Computed values

Within PET-OMAD-S (machine-learned potential), monoclinic ZrNb7N8 (C2/m) (-1% biaxial strain in the (010) plane) is found to have a V/N of 10.6 Å^3/atom.